DFT results

Ti(0001) on TiB(210) (FeB structure) by r2SCAN+rVV10 => interfacial cleavage energy 4.49 J/m2, adhesion energy W$_{ad}$ (capped at twice the metal's surface energy) 4.49 J/m2, Young's contact angle 30 °, separation between the metal and substrate slabs 1.77 Å
Ti$_5$Si$_3$(0001)/Ir(111) by r2SCAN+rVV10 => work of separation (WoS) 5.69 J/m2, shortest interfacial contact distance 2.41 Å, ΔΦ (Ti$_5$Si$_3$ relative to Ir) -2.52 eV